Simulation summary

## CaNi2Cd (R-3m), on the lattice of BaNi2Cd
HSE results
mean density of states in a window of roughly ±0.2 eV centred on EF: 0.408 states/eV per atom
avg. Fermi velocity vF: 6.338 10⁵ m/s

## hexagonal Ta2N (P6_3/mmc)
HSE results
mean density of states in a window of roughly ±0.2 eV centred on EF: 0.414 states/eV per atom

## ZrMo2Si6 (C222)
WC results
remark: doubtful: the average over energy may be far from the value at the Fermi level itself, and can even change the other way
mean density of states in a window of roughly ±0.2 eV centred on EF: 0.300 states/eV per atom

## Ti2W (P-3m1)
OFR2 results
mean density of states in a window of roughly ±0.2 eV centred on EF: 1.376 states/eV per atom
avg. Fermi velocity vF: 2.764 10⁵ m/s

## tetragonal TiWV2Ge2 (P4mm)
r²SCAN results
mean density of states in a window of roughly ±0.2 eV centred on EF: 0.566 states/eV per atom

## tetragonal Zr2CuGe (P4/mmm), cell parameters taken from Ti2CuGe
rSCAN results
mean density of states in a window of roughly ±0.2 eV centred on EF: 0.614 states/eV per atom

## hexagonal TiNi2Ge (P6_3/mmc), cell parameters taken from ZrNi2Ge
GAM results
mean density of states in a window of roughly ±0.2 eV centred on EF: 0.797 states/eV per atom

## tetragonal Zn3AlO4 (I-42m)
HSE results
mean density of states in a window of roughly ±0.2 eV centred on EF: 0.090 states/eV per atom

## orthorhombic V2CSi (Pmn2_1), cell parameters taken from Mo2CSi
r2SCAN+SOC results
mean density of states in a window of roughly ±0.2 eV centred on EF: 0.546 states/eV per atom

## trigonal ordered GeS0.5Se0.5Te (P3m1), cell parameters taken from Sn2SSeTe2
LDA results
mean density of states in a window of roughly ±0.2 eV centred on EF: 0.841 states/eV per atom

## monoclinic Ga2Ge (C2/m)
GGA-PBEsol results
remark: doubtful: the cells may differ in a second way, such as a distortion that only some of them made, so their differences needn't come from the stated change
mean density of states in a window of roughly ±0.2 eV centred on EF: 0.417 states/eV per atom
avg. Fermi velocity vF: 11.93 10⁵ m/s
unscreened plasma energy averaged over polarisation directions: 11.11 eV
ρ0λ averaged over transport directions: 5.918 10⁻¹⁶ Ω m²

## Ru5Ge2Si3 (P4/mmm)
LDA results
mean density of states in a window of roughly ±0.2 eV centred on EF: 0.146 states/eV per atom